GaP (space group F-43m), in tension along [111], other stresses relaxed by r²SCAN => separation of the gallium–phosphorus neighbours most extended by the load at 0% applied tensile strain 2.361 Å, separation of the gallium–phosphorus neighbours most extended by the load at 1% applied tensile strain 2.375 Å, separation of the gallium–phosphorus neighbours most extended by the load at 2.5% applied tensile strain 2.398 Å, separation of the gallium–phosphorus neighbours most extended by the load at 5% applied tensile strain 2.442 Å, separation of the gallium–phosphorus neighbours most extended by the load at 7.5% applied tensile strain 2.492 Å, separation of the gallium–phosphorus neighbours most extended by the load at 10% applied tensile strain 2.551 Å